Simulation summary

Q: What does r2SCAN give for Ti2Nb2CuZn (space group Pmma)?
A: The E_compound − E_competing phases is 49 meV atom⁻¹ and the total density of states (TDOS) at EF is 0.86 per eV per atom.